1. CaHI<sub>2</sub> in C2/m, No. 12: HSE06 calculated band gap 4.98 eV
2. TlMo3Se3 in P63/m: r²SCAN calculated band gap 0.00 eV; vs observed: band gap = 0 eV (Fe3Te3Tl type, a metal, no gap)
3. Ca<sub>2</sub>MgO<sub>3</sub> in P-3m1, No. 164: HSE06 calculated band gap 5.73 eV
4. Al<sub>7</sub>Ta<sub>6</sub> in R-3m, No. 166: r²SCAN calculated band gap 0.00 eV
5. Al<sub>4</sub>Ti<sub>2</sub>Zr in I4/mmm, No. 139: r²SCAN calculated band gap 0.00 eV
6. Ga<sub>2</sub>La<sub>6</sub>N in C2/m, No. 12: r²SCAN calculated band gap 0.00 eV
7. ordered RuI<sub>1.5</sub>Br<sub>1.5</sub> in Pm, No. 6: HSE06 calculated band gap 0.82 eV
8. AlB<sub>2</sub>Cr<sub>2</sub> MAB phase: r²SCAN calculated band gap 0.00 eV